C14H14N2S3 (space group P-1)
functional: r2SCAN+rVV10
electron density of states mass: 3.2 m_e
effective density of conduction states at 300 K: 1.4e+20 per cm³
distance to the next conduction band: 0.21 eV
hole mass: 1.7 m_e
hole density of states mass: 3.7 m_e
effective density of valence states at 300 K: 1.8e+20 per cm³

RbCdAsO₄ (space group P2₁/m, monoclinic)
functional: r²SCAN
electron density of states mass: 0.43 m_e
effective density of conduction states at 300 K: 7.2e+18 per cm³
distance to the next conduction band: 2.78 eV
hole mass: 11 m_e
hole density of states mass: 13 m_e
effective density of valence states at 300 K: 1.2e+21 per cm³

CsSnVBr₆ (space group P312, trigonal)
functional: r2SCAN+U+rVV10
electron density of states mass: 12 m_e
effective density of conduction states at 300 K: 1.1e+21 per cm³
distance to the next conduction band of its spin: 2.30 eV
hole mass: 11 m_e
hole density of states mass: 15 m_e
effective density of valence states at 300 K: 1.4e+21 per cm³

KSnVSe₄ (space group Pm, monoclinic)
functional: r2SCAN+rVV10
electron density of states mass: 3.4 m_e
effective density of conduction states at 300 K: 1.6e+20 per cm³
distance to the next conduction band of its spin: 0.42 eV
hole mass: 0.96 m_e
hole density of states mass: 3.0 m_e
effective density of valence states at 300 K: 1.3e+20 per cm³

LiPrO₂ (space group P2₁/c, monoclinic)
functional: r²SCAN
electron density of states mass: 2.3 m_e
effective density of conduction states at 300 K: 8.6e+19 per cm³
distance to the next conduction band: 0.32 eV
hole mass: 1.8 m_e
hole density of states mass: 2.5 m_e
effective density of valence states at 300 K: 1e+20 per cm³

BiMo2F11 (space group Ibam)
functional: r2SCAN+U
electron density of states mass: 6.6 m_e
effective density of conduction states at 300 K: 4.2e+20 per cm³
distance to the next conduction band of its spin: 0.00 eV
hole mass: 7.4 m_e
hole density of states mass: 7.0 m_e
effective density of valence states at 300 K: 4.6e+20 per cm³

K₅USe₅ (space group C2/m, monoclinic)
functional: r2SCAN+rVV10
electron density of states mass: 8.7 m_e
effective density of conduction states at 300 K: 6.4e+20 per cm³
distance to the next conduction band of its spin: 0.07 eV
hole mass: 14 m_e
hole density of states mass: 15 m_e
effective density of valence states at 300 K: 1.5e+21 per cm³

Na₆BaO₄ (space group P4₂/nmc, tetragonal)
functional: r²SCAN
electron density of states mass: 0.42 m_e
effective density of conduction states at 300 K: 6.8e+18 per cm³
distance to the next conduction band: 2.00 eV
hole mass: 4.7 m_e
hole density of states mass: 8.0 m_e
effective density of valence states at 300 K: 5.6e+20 per cm³

hexagonal WO3 (space group P6/mmm)
functional: r²SCAN
electron density of states mass: 0.61 m_e
effective density of conduction states at 300 K: 1.2e+19 per cm³
distance to the next conduction band: 0.08 eV
hole mass: 2.0 m_e
hole density of states mass: 6.2 m_e
effective density of valence states at 300 K: 3.9e+20 per cm³

In₇IrVO₈ (space group F-43m, cubic)
functional: r²SCAN
electron density of states mass: 0.29 m_e
effective density of conduction states at 300 K: 3.8e+18 per cm³
distance to the next conduction band of its spin: 0.36 eV
hole mass: 24 m_e
hole density of states mass: 10 m_e
effective density of valence states at 300 K: 8.4e+20 per cm³

C18H28CoN14O2S2 (space group P-1)
functional: r2SCAN+rVV10
electron density of states mass: 7.9 m_e
effective density of conduction states at 300 K: 5.6e+20 per cm³
distance to the next conduction band of its spin: 1.54 eV
distance to the conduction bottom of the other spin: 1.54 eV
hole mass: 18 m_e
hole density of states mass: 7.4 m_e

Ba₃MgRe₂O₉ (space group P-3m1, trigonal)
functional: r²SCAN
electron density of states mass: 4.5 m_e
effective density of conduction states at 300 K: 2.4e+20 per cm³
distance to the next conduction band of its spin: 0.01 eV
hole mass: 2.1 m_e
hole density of states mass: 5.4 m_e
effective density of valence states at 300 K: 3.1e+20 per cm³

C₆H₂₀FeN₁₄O₈ (space group P-1, triclinic)
functional: r2SCAN+rVV10
electron density of states mass: 16 m_e
effective density of conduction states at 300 K: 1.6e+21 per cm³
distance to the next conduction band of its spin: 0.16 eV
distance to the conduction bottom of the other spin: 0.20 eV
hole density of states mass: 13 m_e
effective density of valence states at 300 K: 1.1e+21 per cm³

ThHSI (space group R3m)
functional: r2SCAN+rVV10
electron density of states mass: 5.7 m_e
effective density of conduction states at 300 K: 3.4e+20 per cm³
distance to the next conduction band: 0.35 eV
hole mass: 1.1 m_e
hole density of states mass: 3.4 m_e
effective density of valence states at 300 K: 1.6e+20 per cm³

MgV5O10 (space group P1)
functional: r2SCAN+U
electron density of states mass: 5.9 m_e
effective density of conduction states at 300 K: 3.6e+20 per cm³
distance to the next conduction band of its spin: 0.07 eV
distance to the conduction bottom of the other spin: 0.73 eV
hole mass: 4.4 m_e
hole density of states mass: 3.4 m_e

RbEuO2 (space group R-3m)
functional: r²SCAN
electron density of states mass: 14 m_e
effective density of conduction states at 300 K: 1.3e+21 per cm³
distance to the next conduction band of its spin: 2.59 eV
distance to the conduction bottom of the other spin: 2.80 eV
hole mass: 2.1 m_e
hole density of states mass: 2.9 m_e

(H₃O)₂C₂O₂N₈ (space group C2/m, monoclinic)
functional: r2SCAN+rVV10
electron density of states mass: 2.4 m_e
effective density of conduction states at 300 K: 9.4e+19 per cm³
distance to the next conduction band: 0.70 eV
hole mass: 4.2 m_e
hole density of states mass: 4.9 m_e
effective density of valence states at 300 K: 2.7e+20 per cm³

C₁₆H₁₀ (space group P2₁/c, monoclinic)
functional: r2SCAN+rVV10
electron density of states mass: 2.2 m_e
effective density of conduction states at 300 K: 8e+19 per cm³
distance to the next conduction band: 0.15 eV
hole mass: 1.3 m_e
hole density of states mass: 6.8 m_e
effective density of valence states at 300 K: 4.4e+20 per cm³

C₁₅H₈F₅NO₃ (space group P2₁, monoclinic)
functional: r2SCAN+rVV10
electron density of states mass: 12 m_e
effective density of conduction states at 300 K: 1.1e+21 per cm³
distance to the next conduction band: 0.00 eV
hole mass: 13 m_e
hole density of states mass: 9.9 m_e
effective density of valence states at 300 K: 7.8e+20 per cm³

MnV4S8 (space group P63/mmc)
functional: r²SCAN
electron density of states mass: 1.2 m_e
effective density of conduction states at 300 K: 3.3e+19 per cm³
distance to the next conduction band of its spin: 0.09 eV
hole mass: 6.1 m_e
hole density of states mass: 8.1 m_e
effective density of valence states at 300 K: 5.8e+20 per cm³

Cs₄Ca₃H₁₀ (space group I4/mmm, tetragonal)
functional: r²SCAN
electron density of states mass: 1.8 m_e
effective density of conduction states at 300 K: 6.1e+19 per cm³
distance to the next conduction band: 0.31 eV
hole mass: 1.8 m_e
hole density of states mass: 3.7 m_e
effective density of valence states at 300 K: 1.8e+20 per cm³

RbNbSBr₄ (space group C2, monoclinic)
functional: r2SCAN+rVV10
electron density of states mass: 2.3 m_e
effective density of conduction states at 300 K: 8.6e+19 per cm³
distance to the next conduction band: 0.63 eV
hole mass: 2.6 m_e
hole density of states mass: 6.2 m_e
effective density of valence states at 300 K: 3.9e+20 per cm³

C13H18F3NO4 (space group P21)
functional: r2SCAN+rVV10
electron density of states mass: 14 m_e
effective density of conduction states at 300 K: 1.3e+21 per cm³
distance to the next conduction band: 0.00 eV
hole mass: 14 m_e
hole density of states mass: 14 m_e
effective density of valence states at 300 K: 1.3e+21 per cm³

LaCuSe₂ (space group P2/m, monoclinic)
functional: r2SCAN+rVV10
electron density of states mass: 0.53 m_e
effective density of conduction states at 300 K: 9.7e+18 per cm³
distance to the next conduction band: 0.47 eV
hole mass: 0.91 m_e
hole density of states mass: 1.0 m_e
effective density of valence states at 300 K: 2.7e+19 per cm³

SrCaMn₂O₆ (space group Cmmm, orthorhombic)
functional: r2SCAN+U
electron density of states mass: 2.4 m_e
effective density of conduction states at 300 K: 9.3e+19 per cm³
distance to the next conduction band of its spin: 0.00 eV
hole mass: 1.5 m_e
hole density of states mass: 2.6 m_e
effective density of valence states at 300 K: 1.1e+20 per cm³

Cu₂C₄N₂H₄SI₂ (space group P-1, triclinic)
functional: r2SCAN+rVV10
electron density of states mass: 4.0 m_e
effective density of conduction states at 300 K: 2e+20 per cm³
distance to the next conduction band: 0.39 eV
hole mass: 3.1 m_e
hole density of states mass: 5.0 m_e
effective density of valence states at 300 K: 2.8e+20 per cm³

Li₃In(PO₄)₂ (space group C2/m, monoclinic)
functional: r²SCAN
electron density of states mass: 0.62 m_e
effective density of conduction states at 300 K: 1.2e+19 per cm³
distance to the next conduction band: 3.38 eV
hole mass: 2.3 m_e
hole density of states mass: 2.5 m_e
effective density of valence states at 300 K: 1e+20 per cm³

ordered CdTe₀.₈S₀.₂ (space group R3m, rhombohedral)
functional: r2SCAN+rVV10
electron density of states mass: 0.12 m_e
effective density of conduction states at 300 K: 1e+18 per cm³
distance to the next conduction band: 1.19 eV
hole mass: 0.74 m_e
hole density of states mass: 1.4 m_e
effective density of valence states at 300 K: 4.3e+19 per cm³

K₄U₃NbO₁₂ (space group Im-3m, cubic)
functional: r2SCAN+U
electron density of states mass: 11 m_e
effective density of conduction states at 300 K: 9.6e+20 per cm³
distance to the next conduction band of its spin: 0.00 eV
hole density of states mass: 49 m_e
effective density of valence states at 300 K: 8.5e+21 per cm³
distance to the next valence band of its spin: 0.00 eV

bismuth zinc oxyborate (space group Pba2, orthorhombic)
functional: r²SCAN
electron density of states mass: 0.49 m_e
effective density of conduction states at 300 K: 8.5e+18 per cm³
distance to the next conduction band: 1.12 eV
hole mass: 5.4 m_e
hole density of states mass: 5.6 m_e
effective density of valence states at 300 K: 3.3e+20 per cm³

monoclinic strontium chromate(VI)
functional: r²SCAN
electron density of states mass: 21 m_e
effective density of conduction states at 300 K: 2.4e+21 per cm³
distance to the next conduction band: 0.00 eV
hole mass: 6.9 m_e
hole density of states mass: 6.4 m_e
effective density of valence states at 300 K: 4.1e+20 per cm³

Cs₂CuAuH₆ (space group I4/mmm, tetragonal)
functional: r²SCAN
electron density of states mass: 2.9 m_e
effective density of conduction states at 300 K: 1.2e+20 per cm³
distance to the next conduction band: 0.79 eV
hole mass: 0.87 m_e
hole density of states mass: 2.9 m_e
effective density of valence states at 300 K: 1.2e+20 per cm³